Q: What does HSE06 give for wurtzite AlN doped with 33.3% Y on the cation sites (fully relaxed Al<sub>32</sub>Y<sub>16</sub>N<sub>48</sub> supercell, one special quasi-random structure) (remark: the same calculation in r2SCAN+rVV10 missed its lab check)?
A: The k_t² is 14.1 %.

Q: What does r2SCAN+rVV10 give for Mg/Ta co-substituted wurtzite AlN with cation-site fractions of 25% Mg and 12.5% Ta ((0001) film, +1% biaxial strain, one Al<sub>30</sub>Mg<sub>12</sub>Ta<sub>6</sub>N<sub>48</sub> SQS) (remark: this method missed its lab check)?
A: The k_t² is 21.4 %.

Q: What does PBEsol give for wurtzite AlN doped with 16.7% Gd on the cation sites ((0001) film, +2% biaxial strain, one Al<sub>40</sub>Gd<sub>8</sub>N<sub>48</sub> SQS) (remark: the same calculation in r2SCAN+rVV10 missed its lab check)?
A: The k_t² is 14.1 %.

Q: What does LDA give for wurtzite AlN doped with 33.3% In on the cation sites ((0001) film, +2% biaxial strain, one Al<sub>32</sub>In<sub>16</sub>N<sub>48</sub> SQS) (remark: the same calculation in r2SCAN+rVV10 missed its lab check)?
A: The k_t² is 9.4 %.

Task: estimate the r2SCAN+rVV10 result for wurtzite GaN doped with 4.17% Er on the cation sites (fully relaxed Ga<sub>46</sub>Er<sub>2</sub>N<sub>48</sub> supercell, one special quasi-random structure) (remark: not checked against measurements).
Answer: k_t² 2.2 %

Q: What does LDA give for Zn/Hf co-substituted wurtzite AlN with cation-site fractions of 16.7% Zn and 16.7% Hf (fully relaxed Al<sub>32</sub>Zn<sub>8</sub>Hf<sub>8</sub>N<sub>48</sub> supercell, one special quasi-random structure) (remark: the same calculation in r2SCAN+rVV10 missed its lab check)?
A: The k_t² is 14.9 %.

Task: estimate the r2SCAN+rVV10 result for Ca/Ti co-substituted wurtzite AlN with cation-site fractions of 4.17% Ca and 4.17% Ti (fully relaxed Al<sub>44</sub>Ca<sub>2</sub>Ti<sub>2</sub>N<sub>48</sub> supercell, one special quasi-random structure) (remark: this method missed its lab check).
Answer: k_t² 8.1 %

Task: estimate the LDA result for wurtzite Al<sub>0.75</sub>Sc<sub>0.25</sub>N doped with 8.33% La on the cation sites ((0001) film, -1% biaxial strain, one Al<sub>32</sub>Sc<sub>12</sub>La<sub>4</sub>N<sub>48</sub> SQS) (remark: the same calculation in r2SCAN+rVV10 missed its lab check).
Answer: k_t² 14.8 %

Task: estimate the r2SCAN result for wurtzite Al0.75Sc0.25N with La on 2.08% of the cation sites (stress-free, one quasi-random Al35Sc12LaN48 cell) (remark: the same calculation in r2SCAN+rVV10 missed its lab check).
Answer: k_t² 14.1 %

Q: What does HSE06 give for wurtzite ZnO doped with Mg (25% of all cation sites), with the dopants restricted to alternating c-planes (no applied stress or strain, modeled with a Zn<sub>36</sub>Mg<sub>12</sub>O<sub>48</sub> cell) (remark: not checked against measurements)?
A: The k_t² is 9.9 %.

Task: estimate the HSE06 result for wurtzite-phase AlN in which 25% of the cations are replaced by magnesium and 25% by zirconium, with the substituents filling neighboring basal cation layers one by one (no applied stress or strain, modeled with an Al<sub>24</sub>Mg<sub>12</sub>Zr<sub>12</sub>N<sub>48</sub> cell) (remark: the same calculation in r2SCAN+rVV10 missed its lab check).
Answer: k_t² 9.7 %

Task: estimate the HSE06 result for wurtzite AlN with Mg on 8.33% of the cation sites and Ge on 8.33% of the cation sites (stress-free, one quasi-random Al40Mg4Ge4N48 cell) (remark: the same calculation in r2SCAN+rVV10 missed its lab check).
Answer: k_t² 6.9 %